## PbSb2O6-type SrSb2O6 (P-31m)
DFT-HSE06 results
calculated direct band gap: 5.11 eV

## LiCrS2 (P-3m1, trigonal)
r2SCAN+rVV10 results
calculated direct band gap: 1.85 eV

## ZrSi2N4 (P-3m1, trigonal)
DFT-HSE06 results
calculated direct band gap: 2.30 eV

## PbTaF7 (P2_1/m, monoclinic)
DFT-HSE06 results
calculated direct band gap: 6.96 eV